First-principles data

Compound	Symmetry	Method	Remark	Result
rhombohedral Zr3WRe5	No. 166	the RPA on formation and cohesion (on r2SCAN's orbitals)	from hcp Zr	formation energy by the RPA -0.32 eV per atom
orthorhombic W2NiPt3	No. 25	the RPA on formation and cohesion (on r2SCAN's orbitals)	-	formation energy by the RPA -0.27 eV per atom; cohesive energy by the RPA 6.58 eV per atom